compound & space group & system & theory & remark & result \\
\hline
bare bixbyite In2O3(111) & - & top In atom (originally bonded to 5 O) carrying 3 Cl and 1 CO (the surface has 3 H on its O atoms), 1.78 nm² cell & r2SCAN+rVV10 & a state may be metastable & Bader charge on In 1.76 e; total Bader charge of the ligands -1.89 e; outward displacement of the In atom 2.44 Å; shortest bond distance from the In atom to the surface 2.01 Å; number of remaining In–surface bonds 1 \\
a-InGaZnO$_4$ at a low density of 4.75 g/cm³ & - & In atom (neighbours O at 2.16, 2.19, 2.19 and 2.29 Å; H at 1.72 Å; nearest metal Ga at 2.93 Å; 1.72 Å from the defect) at an O vacancy holding one H (charge -1; as H on metal; the missing O was bonded to 3 In; nearest metals In at 1.6 Å, In at 1.9 Å, In at 2.1 Å, Zn at 3.0 Å and Zn at 3.3 Å) & DFT (r2SCAN) & such values missed their lab check, which had only other elements; a learned potential made the glass; it may ionize in a larger cell; metals trap two of the electrons, and in HSE06 such forms are almost never as stable as charge +1; the sign means little, as η is near 1 & ¹¹⁵In quadrupolar coupling constant C_Q -418 MHz; electric field gradient asymmetry parameter 0.95 \\
(010)-oriented monoclinic HfO$_2$ between two (001)-oriented TiN electrodes with O added at an areal density of 7.5 nm⁻² & - & Ti atom (bonded to 3 O at 1.99 to 2.10 Å and 3 N at 2.10 to 2.21 Å; 4.0 Å from the defect's centre; 0.4 Å outside the electrode's outer plane) at Al on N's site (in the electrode's outer plane) in a stack & r2SCAN ΔSCF & atoms' shifts narrowly missed their lab check; one small model of the interface; includes a wider rearrangement of the stack; atoms move off their sites & XPS binding-energy shift of Ti 2p from the same atom's defect-free value 0.12 eV \\
amorphous WO$_3$ with an OH density of 4.1 nm⁻², as a model of native W oxide & - & MoCl5 adsorbed on a full inhibitor layer of (dimethylamino)trimethylsilane (bound by SiMe3(NMe2) + H* → SiC3H9* + C2H7N; 2.7 per nm²), less one molecule per cell,, 1.46 nm² of surface per supercell & optB88-vdW//r2SCAN+rVV10 & not checked against measurements; one patch of a glass that a learned potential made & adsorption energy for molecular (undissociated) adsorption, negative if favorable -0.99 eV \\
TiN (100), bare & - & reaction [C4H10O3Si]H* + Ru(EtCp)2 → [C4H10O3Si]Ru(EtCp)* + EtCpH (Ru(EtCp)2 = bis(ethylcyclopentadienyl)ruthenium) at a full inhibitor layer of butyltrihydroxysilane (bound by Si(nBu)(OH)3 → SiC4H11O3* + ½ H2; 5.6 per nm²), less one molecule per cell,, 1.78 nm² of surface per supercell & rev-vdW-DF2//r2SCAN+rVV10 & not checked against measurements; from a constrained structure, not a true saddle & TS energy relative to separated reactants 5.74 eV; barrier height measured from the adsorbed state 6.33 eV \\
amorphous SiO2 with 4.1 OH per nm² & - & HfCl4 adsorbed on a full inhibitor layer of pivalic acid (bound by tBuCOOH + OH* → C5H9O2* + H2O; 2.8 per nm²), 1.45 nm² cell & transition-state theory on HSE06-D3(BJ)//r2SCAN+rVV10 & not checked against measurements; one patch of a glass that a learned potential made; the slab has a lower form; with estimated vibrations & Arrhenius parameter E$_a$ of molecular desorption at 250 °C 1.16 eV; log10 of the first-order rate constant for molecular desorption in s⁻¹ at 150 °C 4.0; log10 of the first-order rate constant for molecular desorption in s⁻¹ at 250 °C 6.7; log10 of the first-order rate constant for molecular desorption in s⁻¹ at 350 °C 8.5 \\
amorphous Ga-Zn oxide (Ga:Zn = 1:1) & - & O atom (neighbours Ga at 1.92 Å (which has 4 O), Ga at 1.96 Å (3 O), Zn at 1.97 Å (4 O), Zn at 2.07 Å (4 O); 3.31 Å from the defect) at an O vacancy (charge +1; the missing O was bonded to 2 Ga and 1 Zn; nearest metals Ga at 1.9 Å, Zn at 1.9 Å, Ga at 2.5 Å, Zn at 3.0 Å and Ga at 3.4 Å) & DFT (r2SCAN) & not checked against measurements; a learned potential made the glass; this form is never the stable one in HSE06 & ¹⁷O a$_{iso}$ -55.4 MHz; smallest-magnitude principal value of the ¹⁷O hyperfine tensor -44.7 MHz; ¹⁷O hyperfine tensor eigenvalue of second-largest magnitude -44.9 MHz; principal ¹⁷O hyperfine coupling constant of largest magnitude -76.6 MHz \\
alpha-Al2O3 & R-3c & interstitial C, net spin 0 μB at charge +2 and 1 μB at charge +1, in a metastable form at charge +2 & hybrid DFT (HSE06) & the same atoms are lower as another defect; one charge is never the lowest (negative U); such values missed their lab check & energy released on relaxing charge state +2 from the equilibrium geometry of charge state +1 to its own 1.94 eV; Huang–Rhys factor in charge state +2, starting from the geometry of charge state +1 24; 1D effective phonon energy ħΩ, charge +2, +2/+1 CCD 77 meV; 1D effective phonon energy ħΩ, charge +1, +2/+1 CCD 57 meV; emission linewidth at 0 K for hole capture by the +1 charge state 0.58 eV \\